Computed values

AgIn3(11-20) (space group P-6m2), 6.5 Å film by AM05 (remark: doubtful) => electronic density of states near the Fermi level (within about 0.2 eV) 0.377 states/eV per atom
HfZr2(10-11) (space group P6/mmm), 10.0 Å film by DFT-r2SCAN => electronic density of states near the Fermi level (within about 0.2 eV) 1.298 states/eV per atom